First-principles data

Formula  Space group  System  Functional  Remark  Result
Si on Se's site in free-standing monolayer 1T-ZrSe2  -  -  rev-vdW-DF2  a shallow level, mostly set by the cell's size; depends on the cell's size; such values missed their lab check  transition level above valence band (+2/+1) 0.07 eV; transition level below conduction band (+2/+1) 0.39 eV; transition level relative to the vacuum level (+2/+1) -5.69 eV
cubic cobalt monosilicide  No. 198  sulfur at an interstitial site (Sᵢ), alternative low-energy site, S coordinated by 3 Co and 2 Si, 0.85 Å from the nearest ideal Co position, with host Co displaced off-lattice  r2SCAN  -  Bader charge of S -1.34 e; Bader volume of S 14.2 Å³
Ga vacancy near the interface of SiO₂ on polar GaN  -  0.6 Å into the GaN from interface 1 (Ga-face (0001) GaN against SiO₂), site bonded to 3 N + 1 O  HSE06  one site in one model  net spin moment (charge state +1) 0.00 μB; shortest distance across the vacancy, N-N (charge state +1) 1.09 Å
cubic In₃AlAs₄ (indium aluminum arsenide)  No. 215  selenium substituting for arsenic (Se_As), ordered alloy  HSE06 + a hydrogenic model with r2SCAN's band mass  spin-orbit coupling matters here, and is left out; this method missed its lab check  transition level above valence band (+1/0) 1.04 eV; transition level below conduction band (+1/0) 0.00 eV
TaC/o-ZrO₂/TaC stack in short circuit ((001)-oriented Pca2_1 film, Ta-terminated (111) electrodes)  -  8 cation layers, rock-salt TaC strained to match the film, abrupt interfaces, single domain, polarization referenced to cubic fluorite  TASK on r2SCAN+rVV10 geometries  the same calculation in r2SCAN+rVV10 missed its lab check; includes any change in the interface's bonding  change in the electron barrier on polarization switching (pointing away from the electrode minus toward it) -0.83 eV
a regular Si-O bond near the interface of SiO2 on the polar faces of Al0.25Ga0.75N  -  1.4 Å into the amorphous SiO2 from interface 2, the N face, (000-1), of Al0.25Ga0.75N against SiO2, total charge 0, reaction: Si-O + H2 → Si-H + H-O  HSE06  one path at one site in one model; the bonds that change differ from those named; the reactants have a lower arrangement; not checked against measurements  forward barrier 2.87 eV
amorphous indium gallium zinc oxide with an atomic ratio of In:Ga:Zn = 1:4:1  -  O atom (bonded to 1 In and 2 Ga; 3.67 Å from the defect) at interstitial H (charge -1; as H on metal; nearest metals Ga at 1.8 Å, In at 1.9 Å, Ga at 2.8 Å, Ga at 3.0 Å and Zn at 3.2 Å)  LAK on r2SCAN geometries  such values missed their lab check; a learned potential made the glass; usually not the lowest form at this charge  quadrupole coupling C_Q of ¹⁷O 5.08 MHz
AlCl adsorbed on Al/Co-terminated CoAl(110) precovered with 5.5 P per nm²  -  0.91 nm² cell  rev-vdW-DF2  -  net Bader charge on the adsorbate 0.91 e; work function change on adsorption 0.30 eV; highest harmonic wavenumber of the adsorbate 554 cm-1
diffusion of the pair of substitutional Si and a vacancy on Cu sites along the (112)[1-10] symmetric tilt grain boundary in θ-CuAl2  -  -  PBEsol  not checked against measurements  segregation energy from the same defect in bulk CuAl2 (negative if bound) -0.47 eV
gallium(III) phosphide  -  iridium substituting for gallium (Ir_Ga), overall spin moment 3 μB when the defect charge is -1, 2 μB when it is -2  HSE06  the spin is unsure; from an extrapolated curve; such barriers missed their lab check, and real ones can be far lower  classical capture barrier from the configuration-coordinate curves (electron capture at charge -1) 0.06 eV
gaseous GaH(OMe)2  -  name: hydridodimethoxogallium  binary-encounter-Bethe (BEB) theory on G0W0 levels//ωB97X-D3(BJ)  not checked against measurements  electron-impact ionization rate coefficient (Maxwellian electrons, kT = 2 eV) 2.3e-16 m³/s; electron-impact ionization rate coefficient (Maxwellian electrons, kT = 3 eV) 2.1e-15 m³/s; electron-impact ionization rate coefficient (Maxwellian electrons, kT = 5 eV) 1.5e-14 m³/s; electron-impact ionization rate coefficient (Maxwellian electrons, kT = 10 eV) 8.1e-14 m³/s
monoclinic hafnia  No. 14  fluorine–indium defect pair (F_O–In_Hf), charge +1, spin 1/2, on the O site with 3 Hf at a mean 2.08 Å, about C1 symmetry, nucleus: O with 2 Hf at 2.14 to 2.26 Å and 1 In at 2.20 Å, with the most spin  PBEsol on HSE06 geometries  -  isotropic ¹⁷O hyperfine coupling a -18.8 MHz; axial ¹⁷O hyperfine coupling b (A∥ = a + 2b) -71.3 MHz; quadrupole coupling eQVzz/h of ¹⁷O -6.79 MHz; net spin on the atom (in its Voronoi cell) 0.491 electrons
MoSi2  I4/mmm  dissolved Ga, rich limits set by the pure elements or spontaneous vacancies, ignoring other compounds  PBEsol on r2SCAN geometries  the same calculation in r2SCAN missed its lab check; may not be converged with the cell's size; this route is in doubt  equilibrium activation energy of diffusion by Si vacancies, from its most stable site (Mo-rich) 2.44 eV; equilibrium activation energy of diffusion by Si vacancies, from its most stable site (Si-rich) 3.34 eV
anatase (titania)  -  zinc substituting for titanium (Zn_Ti), charge -1, spin 1/2, about C2v symmetry, nucleus: O with 3 Ti at 1.92 to 1.99 Å, 2.7 Å from the atom with the most spin, mean of 4 alike  DD-PBE0 on HSE06 geometries  this charge is never the stable one  isotropic ¹⁷O hyperfine coupling a -8.73 MHz; axial ¹⁷O hyperfine coupling b (A∥ = a + 2b) -7.21 MHz; quadrupole coupling eQVzz/h of ¹⁷O -1.12 MHz; net spin on the atom (in its Voronoi cell) 0.042 electrons
gallium(III) nitride  -  ruthenium substituting for gallium (Ru_Ga), charge 0, spin 1/2, about Cs symmetry, nucleus: Ga with 4 N at 1.94 to 1.96 Å, 3.11 Å from the atom with the most spin, mean of 2 alike  r2SCAN on HSE06 geometries  the isotropic part lacks core polarization; in a test radical the isotropic part was over 25% off the all-electron value  isotropic ⁶⁹Ga hyperfine coupling a -16.1 MHz; axial ⁶⁹Ga hyperfine coupling b (A∥ = a + 2b) 1.39 MHz
the aqueous cleavage of the Hf-O bond of Hf(OH)3-OY(OH)2(H2O) (a cluster model of doped or mixed HfO2) by F⁻  -  3 further explicit waters, etchant at 1 mol/L, a path on which the metal first binds the new group  r2SCAN-D4/SMD//B3LYP-D4  this method missed its lab check; the change with temperature is unreliable; the metal has fewer neighbors than in many solids, so may react far more easily than its film; the metal may hold too few waters; ωB97M-V's barriers on metals are below measured ones; forms with a further bridge, which can be much lower, were left out  log10 of the Eyring rate per bond in s⁻¹ (80 °C, 1 mol/L of etchant) 6.2
orthorhombic zirconium disilicide  No. 63  vacancy-mediated palladium diffusion, on Si's site, paired with a Si vacancy, axes c < a < b, rich limits from the pure elements or spontaneous vacancy formation, competing phases ignored  RPBE on r2SCAN geometries  the same calculation in r2SCAN missed its lab check; diffusion in real samples may be far faster  activation energy of diffusion with equilibrium vacancies (Zr-rich) 1.49 eV; activation energy of diffusion with equilibrium vacancies (Si-rich) 2.31 eV
cubic InAl₃P₄ (indium aluminum phosphide)  No. 215  tantalum substituting for indium (Ta_In), ordered alloy  DD-RSH-CAM  a charge may not be stable  lowest stable charge -1 e
wurtzite BeO  P63mc  vacancy of Be next to a vacancy of Be, in its lowest form at each charge  HSEsol  not checked against measurements  lowest principal value of the elastic dipole (positive if it expands the crystal) (charge -2, Fermi level at the valence band top) 2.8 eV; middle principal value of the elastic dipole (positive if it expands the crystal) (charge -2, Fermi level at the valence band top) 11.6 eV; highest principal value of the elastic dipole (positive if it expands the crystal) (charge -2, Fermi level at the valence band top) 13.2 eV
tetragonal pentatungsten trisilicide  No. 140  W₅Si₃-type, (110)[001] shear, other stress components relaxed  PBEsol  not checked against measurements  engineering shear strain at the peak stress 24.5 %
H interstitial near the interface of SiO₂ on the (0001) and (000-1) faces of 4H-SiC, model 3  -  Si-face 4H-SiC(0001)/SiO₂ interface 1, 4.9 Å on the 4H-SiC side, 1 C + 1 Si coordination for charge +1, 3 Si coordination for charge -1  HSE06  one site in one model  net spin moment (charge state 0) 1 μB; intrinsic atomic orbital (IAO) charge of the H atom (charge state 0) 0.01 e; largest Hirshfeld spin of one atom, on H (charge state 0) 0.27 μB
COOH adsorbed on F-precovered Mo(321) with 10.8 F atoms per nm²  -  1.11 nm² surface supercell  RPBE//rev-vdW-DF2  the same calculation in rev-vdW-DF2 missed its lab check on clean surfaces; the layer rearranges into a higher form than its reference, and a lower one may exist  formation energy (against H2O(g), CH4(g) and H2(g)) 2.75 eV; change in adsorption energy from the clean surface (positive if weaker) 1.53 eV
HZO  No. 7  yttrium–yttrium defect pair (Y_Hf–Y_Zr), polar orthorhombic phase, Hf and Zr in alternate (001) planes, charge 0, atom: Y with 7 O at 2.17 to 2.38 Å, part of the defect  PBEsol ΔSCF on r2SCAN geometries  such values missed their lab check, which had only other elements  core-level Y 3d binding-energy shift (relative to Y on Hf's site at charge -1) 0.17 eV
gas-phase reaction of Ta((CH₃)₃CN)(N(CH₃)₂)3 with SiH₂Cl₂ giving Ta((CH₃)₃CN)(N(CH₃)₂)2(SiHCl₂) and HN(CH₃)₂  -  -  ωB97M-V//ωB97X-D3(BJ)  -  Eckart tunneling factor at the highest transition state (100 °C) 1.4; Eckart tunneling factor at the highest transition state (200 °C) 1.2; Eckart tunneling factor at the highest transition state (300 °C) 1.1; Eckart tunneling factor at the highest transition state (400 °C) 1.1
amorphous Ga-Zn oxide (Ga:Zn = 5:1)  -  Ga atom (bonded to 5 O; to 4 O without the defect; 2.60 Å from the defect) at interstitial H (charge -1; as a hydroxyl; nearest metals Ga at 2.4 Å, Ga at 2.5 Å, Ga at 2.6 Å, Ga at 2.6 Å and Ga at 2.9 Å)  HSE06 on r2SCAN geometries  such values missed their lab check; a learned potential made the glass; metals trap two of the electrons; includes a lasting rearrangement of the glass  quadrupole coupling C_Q of ⁷¹Ga 25.4 MHz
bare RuAl(110) surface  -  ordered monolayer of the phosphonic acid C4H11O3P (R-PO(OH)2 → RPO3* + H2, R = butyl), 3.19 molecules/nm², 2 per cell  rev-vdW-DF2  r2SCAN+rVV10's magnetism here may be an artefact; the molecules pull a cation off the surface, and may etch it  number of gauche bonds in the tails 0 per cell; mean number of bonds to the surface 3.5 per molecule; mean bond length from the molecule's O to the surface's Al 1.84 Å; bond length from the molecule's O to the surface's Ru 2.23 Å
amorphous In-Ga-O with In:Ga = 1:5  -  no defects introduced  HSE06 ΔSCF on r2SCAN geometries  such values missed their lab check; a learned potential made the glass  change in the mean binding-energy difference O 1s less In 3d (relative to crystalline In2O3, highest of 8 quenched samples) 0.41 eV; scatter (1σ) of the change in the mean binding-energy difference O 1s less In 3d (over 8 quenched samples) 0.1 eV
the aqueous oxidation of the Si-Ge bond of SiH(GeH3)2-GeH3 (a cluster model of SiGe) by peracetic acid with HF  -  3 further explicit waters, etchant at 1 mol/L, its parts already together, one-step oxidation  ωB97M-V/SMD//B3LYP-D4  this method missed its lab check  Gibbs energy of the reactant complex relative to the separated reactants (25 °C) 17.9 kJ/mol; Gibbs energy of the transition state relative to the separated reactants (Si-O forms, Ge-O forms, Si-Ge breaks, O-O breaks and 2 H transfers, 25 °C) 121.5 kJ/mol; Gibbs energy of the product complex relative to the separated reactants (25 °C) -396.1 kJ/mol
a free-standing (101) film of 5 cation layers cut from tetragonal (P42/nmc) ZrO2  -  indexed on a 3.6 × 3.6 × 5.2 Å cell, with 3 NH3 taken up on each face per 45 Å² cell  one-shot HSE06 on r2SCAN+rVV10 orbitals and geometries  not checked against measurements; sensitive to the arrangement of H; the k-mesh can miss a band edge  electron affinity (from the bulk band edge, mean of both faces) 0.08 eV
V_P near the HfO₂/InP(001) interface with In termination  -  4.9 Å into the InP from interface 2, the lower cation-terminated (001) face of InP against HfO2, at a site bonded to 4 In  HSE06  one site in one model; a metastable level; this method missed its lab check  vertical level above valence band of InP (charge +1 to 0) 1.51 eV; relaxation energy after the vertical transition (charge +1 to 0) 0.45 eV; vertical level above valence band of InP (charge 0 to +1) 0.50 eV; relaxation energy after the vertical transition (charge 0 to +1) 0.55 eV; mass-weighted displacement ΔQ between the charge states (+1/0) 8.5 amu^½ Å
TaN(100) (cubic, clean, distorted)  -  surface Ta atom (bonded to 5 N, and to C of the adsorbate; 0.5 Å below the adsorbate-free surface's top heavy atom; one of 2 alike) beside intact adsorbed pyrrole, adsorbate coverage of 0.65 per nm²  r2SCAN ΔSCF on r2SCAN+rVV10 geometries  its lab check passed, but had no case like this; the thin slab distorts; the surface is metastable, as it has a lower form; the slab is probably too thin, so it may be 0.4 eV off  core-level Ta 4f7/2 binding-energy shift (relative to the substrate's own line) -0.27 eV; initial-state part of the Ta 4f7/2 shift (relative to the substrate's own line) -0.40 eV; final-state (screening) part of the Ta 4f7/2 shift (relative to the substrate's own line) 0.13 eV
gaseous Ge(OH)(OtBu)  -  name: (tert-butoxo)(hydroxo)germanium  G0W0@ωB97X-D3(BJ)//ωB97X-D3(BJ)  -  binding energy of occupied level 1 (counted from the highest, with levels of like energy grouped) 9.6 eV; binding energy of occupied level 2 (counted from the highest, with levels of like energy grouped) 10.4 eV; binding energy of occupied level 3 (counted from the highest, with levels of like energy grouped) 11.8 eV; binding energy of occupied level 4 (counted from the highest, with levels of like energy grouped) 11.9 eV; binding energy of occupied level 5 (counted from the highest, with levels of like energy grouped) 12.3 eV; binding energy of occupied level 6 (counted from the highest, with levels of like energy grouped) 12.8 eV